We ran HSE06 on a complex of a nitrogen-on-oxygen substitution and a vacancy on the oxygen sublattice in bixbyite yttria (charge +2, spin 1/2, about C1 symmetry, nucleus: Y with 4 O at 2.16 to 2.24 Å and 1 N at 2.21 Å, 2.21 Å from the atom with the most spin) (remark: the isotropic part lacks core polarization) and found that its ⁸⁹Y principal hyperfine coupling constant (smallest in magnitude) is -19.7 MHz, its intermediate-magnitude principal value of the ⁸⁹Y hyperfine tensor is -19.9 MHz and its largest-magnitude principal value of the ⁸⁹Y hyperfine tensor is -42.7 MHz.